## B2 nickel monoaluminide, In_Al defect
GGA-PBEsol results
remark: not checked against measurements
relaxation volume: 6.9 Å³
dE_f/dε for biaxial strain in the (001) plane, tension positive: -52 meV/%
slope of defect formation energy vs. axial tensile strain, uniaxial stress in the [100] direction: -16 meV/%

## Al [Fm-3m], Sn on Al's site
RPBE results
remark: the same calculation in PBEsol missed its lab check
relaxation volume: 12.6 Å³
dE_f/dε for biaxial strain in the (111) plane, tension positive: -64 meV/%
slope of defect formation energy vs. axial tensile strain, uniaxial stress in the [100] direction: -17 meV/%

## cubic rhodium [Fm-3m], F trapped at a vacancy, F next to 9 Rh
r²SCAN results
remark: rough, from a coarse k-mesh
relaxation volume: -0.6 Å³

## rutile SnO2 [P42/mnm], Zn on Sn's site, in its lowest form at each charge
HSEsol results
remark: not checked against measurements
relaxation volume of the defect with charge -2, electron chemical potential at the VBM: 2.3 Å³
defect relaxation volume in charge state -2 at EF = E_CBM: -14.8 Å³
dΔE_f/dε for (001) in-plane biaxial strain (positive in tension), q = -2, εF = 0 at the VBM: -58 meV/%
formation energy change per unit tensile strain under [100] uniaxial stress, q = -2, EF at the valence band maximum: -12 meV/%